[DFT (PBEsol)] a 4-atom Fe cluster on α-cristobalite SiO2(101) with 4.9 single silanols per nm², lowest form found, unreacted with the surface (remark: the same calculation in r2SCAN+rVV10 missed its lab check; may include a change of the surface itself; rests on an intact structure that is metastable against reacting with the surface): binding energy per atom against isolated adatoms (positive if bound) = 2.10 eV, energy to detach one atom as an isolated adatom = 3.40 eV, energy per atom relative to the bulk metal = 2.79 eV, binding energy per atom against free atoms (positive if bound) = 2.86 eV, energy to split into adsorbed clusters of 2 and 2 atoms = 3.20 eV
[r2SCAN+rVV10] Sb_4 on F-terminated TiN(111), F filling every site of the next N layer, lowest form found, unreacted with the surface (remark: this method missed its lab check; rests on an intact structure that is metastable against reacting with the surface; an idealized termination): binding energy per atom against isolated adatoms (positive if bound) = 2.23 eV, energy to detach one atom as an isolated adatom = 3.77 eV